Computed values

[r2SCAN+rVV10 with HSE06 band edges] InS(010)/Cs2HgO2(101) heterointerface: VBO (InS relative to Cs2HgO2) = -0.77 eV, CBO (InS relative to Cs2HgO2) = -2.29 eV
[HSE06 with spin–orbit coupling] GaSb/InP0.4375Sb0.5625 interface, pseudomorphic on GaSb(001): CBO (InP0.4375Sb0.5625 relative to GaSb) = -0.405 eV, VBO (GaSb relative to InP0.4375Sb0.5625) = 0.192 eV, computed bandgap of GaSb = 0.589 eV, computed bandgap of InP0.4375Sb0.5625 = 0.376 eV